| Compound | Case | Theory | Remark | E_a,app (from the gas-phase reactant) [eV] | Transition-state energy relative to that on the clean surface, both referenced to the gas phase [eV] |
|---|---|---|---|---|---|
| reaction Al(N(CH3)2)3* → Al(N(CH3)2)2* + N(CH3)2* on Al-terminated θ-CuAl2(001) precovered with 21.9 Cu per nm² | 1.83 nm² of surface per periodic cell | r²SCAN+rVV10//rev-vdW-DF2 | the same calculation in rev-vdW-DF2 missed its lab check on clean surfaces' barriers; the layer has a lower arrangement that the search missed; the surface itself rearranges; the layer rearranges into a lower form than its reference; the layer is metastable | -2.89 | -1.06 |